{"compound": "amorphous InGaZnO4 (cooled at 270 K/ps)", "system": "O atom (bonded to 1 In, 2 Ga and 1 Zn; 2.77 Å from the defect) at an O vacancy holding one H (charge -1; as H on metal; the missing O was bonded to 1 In, 1 Ga and 2 Zn; nearest metals Zn at 1.7 Å, Zn at 1.8 Å, Ga at 1.8 Å, In at 2.6 Å and Zn at 3.3 Å)", "method": "HSE06 on r2SCAN geometries", "remark": "such values missed their lab check; a learned potential made the glass; it may ionize in a larger cell; metals trap two of the electrons, and in HSE06 such forms are almost never as stable as charge +1", "nuclear quadrupole coupling constant C_Q of ¹⁷O [MHz]": -3.39}
{"compound": "Ge (germanium)", "system": "Ge vacancy (V_Ge), at the measured lattice, charge -3, spin 1/2, about C1 symmetry, nucleus: Ge with 4 Ge at 2.45 to 2.49 Å, 4.31 Å from the atom with the most spin", "method": "HSE", "remark": "probably depends on the cell's size; sensitive to the k-mesh; the isotropic part lacks core polarization", "a_iso(⁷³Ge) [MHz]": -9.47, "⁷³Ge dipolar hyperfine constant T (A∥ = a_iso + 2T) [MHz]": -2.23}
{"compound": "CH3C* dissociation into CH3* and C* on Ru(10-15)", "method": "r2SCAN+rVV10//rev-vdW-DF2", "remark": "the same calculation in rev-vdW-DF2 missed its lab check", "activation energy from the adsorbed reactant [eV]": 1.12}
{"compound": "substitutional Mg at the Co site 4.1 Å below the Al/Co-terminated CoAl(110) surface", "method": "rev-vdW-DF2", "Mg height above the topmost atoms of the clean surface [angstrom]": -4.06, "distance of Mg from the ideal lattice position [angstrom]": 0.08, "Mg–Al NN distance [angstrom]": 2.56, "Mg–Co NN distance [angstrom]": 2.78, "Bader effective charge of Mg [e]": 1.46, "maximum displacement of the host atoms [angstrom]": 0.19}
{"compound": "alpha-alumina", "system": "C–Cl complex (C_O–Cl_O), q = +1", "method": "r²SCAN", "remark": "such values missed their lab check, which had only other elements", "defect-induced change in the 2p binding energy of one aluminum atom 3.7 Å from the center of the defect (initial-state model, relative to the perfect crystal) [eV]": 0.75}
{"compound": "bilayer of α-In2Se3 (fourfold side down) in AbBcA CaAbC stacking", "system": "sites labeled bottom to top, uppercase for anions and lowercase for cations", "method": "rev-vdW-DF2 with spin-orbit coupling", "remark": "not checked against measurements; rough, as the gap is nearly or fully closed; a layer's own planes slip at some shifts, so it may keep its form only by symmetry", "valence band edge E_v relative to the upper vacuum level (at fractional position 0.04 along the line from Γ to K) [eV]": -6.454, "wavefunction weight on layer 1 from the bottom at the valence band edge E_v [%]": 78, "wavefunction weight on layer 2 from the bottom at the valence band edge E_v [%]": 22, "CBM energy at 0.04 of the distance from Γ to K, referenced to the top-surface vacuum level [eV]": -6.439, "contribution of layer 1 from the bottom to the conduction band minimum [%]": 5, "contribution of layer 2 from the bottom to the conduction band minimum [%]": 95}
{"compound": "dissociative attachment of a free electron to MoOBr3 (gas phase, products MoOBr2⁻ and Br)", "method": "PBE0-D3(BJ)//ωB97X-D3(BJ)", "remark": "not checked against measurements", "thermodynamic threshold (T = 0 K) [eV]": 0.74}
{"compound": "dissociative attachment of a free electron to InCl2(PH3) (gas phase, products InCl(PH3)⁻ and Cl)", "method": "B2GP-PLYP-D3(BJ)//ωB97X-D3(BJ)", "remark": "not checked against measurements", "thermodynamic threshold (T = 0 K) [eV]": 1.69}
{"compound": "baddeleyite-type hafnium oxide", "system": "interstitial B atom (B_i), charge -2, spin 1/2, about C1 symmetry, nucleus: Hf with 7 O at 2.03 to 2.29 Å and 1 B at 2.55 Å, 2.55 Å from the atom with the most spin", "method": "HSE", "remark": "hardly checked against measurements for such a metal; this charge is never the stable one; the orbital term is left out, and may be large; the isotropic part lacks core polarization", "¹⁷⁷Hf A-tensor eigenvalue of smallest magnitude [MHz]": 3.26, "principal component of A(¹⁷⁷Hf) with the second-largest magnitude [MHz]": -6.11, "largest-magnitude principal value of the ¹⁷⁷Hf hyperfine tensor [MHz]": -12.1}
{"compound": "zinc-blende boron arsenide", "system": "interstitial Cr atom (Cr_i)", "method": "DD-RSH-CAM", "remark": "a lower state may be missing; less sure for a partly filled d or f shell; this method missed its lab check", "(1+/0) defect level above the top of the valence band [eV]": 1.42, "(1+/0) defect level below the bottom of the conduction band [eV]": 0.37}
{"compound": "amorphous Ga-Zn-O with Ga:Zn = 1:2", "system": "O atom (of those within 4 Å) whose 1s level changes most at an O vacancy holding one H (charge -1; with two electrons trapped on metals)", "method": "r²SCAN", "remark": "such values missed their lab check; a learned potential made the glass; some sites may ionize in a larger cell; some sites include a lasting rearrangement of the glass; most sites are probably less stable than at charge +1", "¹⁷O NMR quadrupolar coupling magnitude abs(C_Q), averaged over 5 sites [MHz]": 3.66, "minimum magnitude of the ¹⁷O quadrupolar coupling constant C_Q over 5 sites [MHz]": 2.52, "upper end of the range of ¹⁷O C_Q magnitudes across 5 sites [MHz]": 5.71, "1σ width of the distribution of oxygen-17 quadrupolar coupling (C_Q) magnitudes over 5 sites [MHz]": 1.35}
{"compound": "gas-phase dissociative ionization e⁻ + GeCl4(py) → GeCl3(py)⁺ + Cl + 2 e⁻", "system": "py: pyridine", "method": "B2GP-PLYP-D3(BJ)//ωB97X-D3(BJ)", "remark": "not checked against measurements", "thermodynamic threshold (T = 0 K) [eV]": 9.02}